Computed values

According to DFT-HSE06, a silicon–sulfur defect pair (Si_{Hf}–S_{O}) in monoclinic hafnium(IV) oxide (P21/c, monoclinic) (remark: the host may rearrange around S_O–Si_Hf(+8); S_O–Si_Hf(+8) may not be converged; a level of S_O–Si_Hf may be missing) has a metastable (7+/8+) thermodynamic transition level above the valence band edge of 1.83 eV and a metastable (7+/8+) thermodynamic transition level below the conduction band edge of 3.86 eV.